Calculations on InGaAl2O6 [R3] (-2% uniaxial strain along [0001]) with r2SCAN+D3(BJ) yield a theoretical E$_g$ (direct) of 4.272 eV.

Calculations on gold(III) sulfide [No. 43] with HSE06@PBE (remark: doubtful: the step to a band edge, which was taken from another method's bands, may not hold here) yield a theoretical E$_g$ (direct) of 0.851 eV.

With HSE06@PBE, we obtain for delafossite silver aluminate [No. 166] (-1.2% uniaxial deformation along [0001]) a theoretical E$_g$ (direct) of 4.130 eV.

With HSE06@PBE, we obtain for IrTaS$_4$ [No. 31] (biaxially strained by -0.8% in the (001) plane) (remark: doubtful: the step to a band edge, which was taken from another method's bands, may not hold here) a theoretical E$_g$ (direct) of 1.062 eV.

With HSE06@PBE, we obtain for ZnMgSe$_2$ [No. 156] a theoretical E$_g$ (direct) of 2.475 eV.

With HSE06@PBE, we obtain for Zr$_2$SrPbO$_6$ [No. 38] a theoretical E$_g$ (direct) of 5.082 eV.

Calculations on Zr$_3$HfS$_8$ [No. 38] with HSE06@PBE yield a theoretical E$_g$ (direct) of 2.023 eV.

With r2SCAN, we obtain for Au$_3$TlS$_2$ [No. 12] (keeping the KAu$_3$S$_2$ lattice) a theoretical E$_g$ (direct) of 1.185 eV.